DFT results

| formula | space group | case | functional | remark | isotropic ²⁹Si hyperfine coupling a [MHz] | axial ²⁹Si hyperfine coupling b (A∥ = a + 2b) [MHz] |
|---|---|---|---|---|---|---|
| 4H-carborundum | - | Al–Sc defect pair (Al_Si–Sc_Si), 4H polytype, charge -1, spin 1/2, on the hexagonal site of Si and the quasi-cubic site of Si, about Cs symmetry, nucleus: Si with 4 C at 1.85 to 1.91 Å, 3.36 Å from the atom with the most spin, mean of 2 alike | DD-PBE0 on HSE06 geometries | the isotropic part lacks core polarization | 1.71 | -0.35 |
| beta-Si3N4 | P63/m | C on N's site next to Si on N's site, charge -1, spin 1/2, on the N site with 3 Si at a mean 1.73 Å and the N site with 3 Si at a mean 1.73 Å, about C1 symmetry, nucleus: Si with 4 N at 1.69 to 1.73 Å, 2.99 Å from the atom with the most spin | HSE06 | this charge is never the stable one; the isotropic part lacks core polarization | -47.9 | -1.72 |
| Si (elemental silicon) | - | Au–Mn defect pair (Au_Si–Mn_i), charge -1, spin 5/2, about C3v symmetry, nucleus: Si with 4 Si at 2.32 to 2.44 Å and 1 Mn at 2.50 Å, 2.5 Å from the atom with the most spin, mean of 3 alike | r²SCAN on HSE06 geometries | sensitive to the k-mesh; the isotropic part lacks core polarization | 2.15 | 1.28 |
| zircon-type hafnium(IV) silicate | - | Hf-site Y (Y_Hf), charge 0, spin 1/2, about C1 symmetry, nucleus: Si with 4 O at 1.60 to 1.66 Å, 1.66 Å from the atom with the most spin | PBEsol on HSE06 geometries | the defect's images may have set the spin's place; the isotropic part lacks core polarization | 17.0 | -0.59 |
| zinc-blende SiGe | F-43m | Cd on Si's site, an ordered alloy, charge -1, spin 1/2, about Cs symmetry, nucleus: Si with 4 Ge at 2.38 to 2.41 Å, 6.24 Å from the atom with the most spin | PBEsol on HSE06 geometries | sensitive to the k-mesh; the isotropic part lacks core polarization | -6.21 | -2.79 |
| zircon-type ZrSiO4 | - | F–H defect pair (F_O–H_i), charge -1, spin 1/2, about C1 symmetry, nucleus: Si with 1 H at 1.46 Å, 3 O at 1.65 to 1.68 Å and 1 F at 1.96 Å, 3.63 Å from the atom with the most spin | PBEsol on HSE06 geometries | the isotropic part lacks core polarization | -76.4 | -1.81 |
| Si2N2O (disilicon dinitride oxide) | No. 36 | B–O defect pair (B_Si–O_N), charge -1, spin 1/2, about C1 symmetry, nucleus: Si with 1 O at 1.64 Å, 3 N at 1.71 to 1.78 Å and 1 B at 2.27 Å, 2.27 Å from the atom with the most spin | DD-PBE0 on HSE06 geometries | this charge is never the stable one; the isotropic part lacks core polarization | -2.17 | -11.7 |
| monoclinic hafnium(IV) oxide | - | Sc–Si defect pair (Sc_Hf–Si_Hf), charge -2, spin 1/2, about C1 symmetry, nucleus: Si with 3 O at 1.66 to 1.68 Å, part of the defect and with the most spin | PBEsol on HSE06 geometries | the isotropic part lacks core polarization | -1513 | -54.5 |
| quartz (silicon(IV) oxide) | No. 154 | Ga–Li defect pair (Ga_Si–Li_i), charge +1, spin 1/2, about C1 symmetry, nucleus: Si with 4 O at 1.60 to 1.64 Å, 3.8 Å from the atom with the most spin | r²SCAN on HSE06 geometries | HSE06, which gave the structure, may spread the hole too far; the isotropic part lacks core polarization | 6.13 | -0.41 |
| GaN (gallium mononitride) | - | Si–N defect pair (Si_Ga–N_i), charge +1, spin 1/2, about Cs symmetry, nucleus: Si with 4 N at 1.69 to 1.78 Å, part of the defect, 2.61 Å from the atom with the most spin | HSE06 | the isotropic part lacks core polarization | -103 | -8.67 |